We ran r2SCAN+D3(BJ) on ZrTe₂ (space group #166) (-1.2% uniaxial strain along [11-20]) (remark: without LO-TO splitting) and found that its highest optical phonon frequency at Γ is 217 1/cm.
When CsInH4 (space group F-43m) is calculated with DFT-PBEsol, the formation energy from the elements is -0.07 eV atom⁻¹.
We ran DFT (LDA) on Ti2AgCu (space group P4mm) and found that its formation energy from the elements is -0.10 eV atom⁻¹.
When NiSc (space group Pm-3m) is calculated with DFT-PBEsol, the calculated band-gap energy is 0.00 eV.
When CsRbLi₃Br₅ (space group #8) is calculated with DFT-r2SCAN, the hole effective mass (harmonic mean over directions) is 1.346 mₑ.
When Al5As4Sb (space group I-4) (-0.8% uniaxial strain along [001]) is calculated with DFT-HSE06, the calculated band-gap energy is 1.94 eV.
When SnSi₃CGe₃ (space group #160) is calculated with r2SCAN-L, the electronic DOS in a window of about ±0.2 eV centered on the Fermi energy is 0.029 states/eV per atom.
We ran r2SCAN+SOC on Rh₂CuGa (space group #225) and found that its electronic DOS in a window of about ±0.2 eV centered on the Fermi energy is 0.930 states/eV per atom and its average v_F is 3.661 10⁵ m/s.
When LaThN₂I (space group #11) (at 2 GPa) is calculated with r2SCAN+SOC, the calculated band-gap energy is 2.37 eV.
We ran revPBE0 on LiIBr₂ (space group #194) (+2% uniaxial strain along [1-100]) and found that its calculated band-gap energy is 2.57 eV.
We ran DFT-PBEsol on L11 PtAg (space group R-3m) and found that its cell volume per atom is 15.6 Å3/atom.
We ran rVV10 on TiSnTaSe₆ (space group #156) (+2% biaxial strain in the (10-10) plane) and found that its calculated band-gap energy is 0.00 eV.
When BeO (space group F-43m) (+2% biaxial strain in the (110) plane) is calculated with PBEsol on HSE06 bands + spin-orbit coupling, the 300 K electron mobility averaged over x, y and z is 698.2 cm²/(V s), the μ_n (∥ strain plane, avg., 300 K) is 715.5 cm²/(V s) and the μ_e at 300 K (⊥ strained plane) is 663.5 cm²/(V s).
When MgSn₅ (space group #189) is calculated with optB88-vdW, the cell volume per atom is 28.8 Å3/atom.
When NbWSi₂C₄ (space group #156) is calculated with DFT-PBEsol, the cell volume per atom is 11.7 Å3/atom.
When SnSiGe2 (space group Pmm2) is calculated with GFN1-xTB (tight binding), the cell volume per atom is 25.5 Å3/atom.
We ran SevenNet-0 (machine-learned potential) on Sn₂Ge₂STe₃ (space group #160) and found that its bulk modulus is 28 GPa.
We ran r2SCAN+D3(BJ) on YSI (space group #59) and found that its lowest zone-center optical phonon frequency (negative if imaginary) is 41.81 1/cm.
We ran PET-MAD-S 1.6 (machine-learned potential) on NbMo3 (space group Immm) (remark: without LO-TO splitting) and found that its highest optical phonon frequency at Γ is 224 1/cm.
When GaAl₃N₂Sb₂ (space group #156) is calculated with DFT-r2SCAN, the mass per unit volume is 4.783 g/cm3, the average nearest-neighbour interatomic distance is 2.233 angstrom, the cell parameter a is 3.118 angstrom, the c lattice constant is 17.41 angstrom and the average nearest-neighbor distance at the 4-coordinate Sb site is 3.030 angstrom.
We ran optPBE-vdW on Ag₂Ga₂SSe₃ (space group #5) and found that its cell volume per atom is 25.0 Å3/atom.
When Pt₂CuIn (space group #139) is calculated with PET-OMat-S (machine-learned potential), the formation energy from the elements is -0.37 eV atom⁻¹.
We ran DFT-r2SCAN on Sc₃Tl₂InSe₆ (space group #12) and found that its Se-site bond distance averaged over the first neighbor shell is 2.865 angstrom.
We ran HISS on Hg₂MgSSe₂ (space group #156) and found that its cell volume per atom is 26.7 Å3/atom.
We ran optB88-vdW on ZnCuGaAl (space group #67) and found that its cell volume per atom is 15.1 Å3/atom.
When LuAlCO (space group P63mc) is calculated with HSE12s, the calculated E_g^dir is 3.406 eV.
When CsCdP (space group P4/nmm) is calculated with DFT-r2SCAN, the mass per unit volume is 5.085 g/cm3, the average nearest-neighbour interatomic distance is 3.016 angstrom, the cell parameter a is 4.565 angstrom, the c lattice constant is 8.661 angstrom and the average nearest-neighbor distance at the 13-coordinate Cs site is 3.855 angstrom.
We ran PET-OMat-S (machine-learned potential) on InBi (space group P4/nmm) (+0.75% shear strain between [100] and [001]) and found that its lowest zone-center optical phonon frequency (negative if imaginary) is 31.28 1/cm.
When Na₂In₄I₃Cl₃ (space group #5) is calculated with DFT-r2SCAN, the mean bond length at the I site for 6-fold coordination is 3.394 angstrom and the mean bond length at the Cl site for 6-fold coordination is 3.154 angstrom.
We ran DFT-r2SCAN on Hg3Se2Cl2 (space group I213) (remark: without LO-TO splitting) and found that its highest optical phonon frequency at Γ is 220 1/cm.
We ran DD-r2SCANH on RbLiCd3O4 (space group Cm) and found that its calculated E_g^dir is 2.876 eV.
We ran MS1 on Mg₃BeN₂O (space group #123) and found that its CBM effective mass is 0.26 mₑ.